{"formula": "low-density a-InGaZnO₄ (ρ = 5.24 g/cm³)", "case": "Ga atom (bonded to 4 O at 1.76 to 2.08 Å), defect-free, quenched sample 3", "xc": "r2SCAN", "remark": "such values missed their lab check; a learned potential made the glass", "⁷¹Ga quadrupole coupling constant (C_Q) [MHz]": 37.2, "quadrupole asymmetry parameter η": 0.67}
{"formula": "a-InGaZnO (In:Ga:Zn = 1:3:2)", "case": "Ga atom (bonded to 4 O; 3.72 Å from the defect) at interstitial H (charge -1; as a hydroxyl; nearest metals Ga at 2.4 Å, Zn at 2.6 Å, In at 2.9 Å, Zn at 3.0 Å and Zn at 3.0 Å)", "xc": "HSE06 on r2SCAN geometries", "remark": "such values missed their lab check; a learned potential made the glass; metals trap two of the electrons, and in HSE06 such forms are almost never as stable as charge +1; includes a lasting rearrangement of the glass", "⁷¹Ga quadrupole coupling constant (C_Q) [MHz]": 28.2}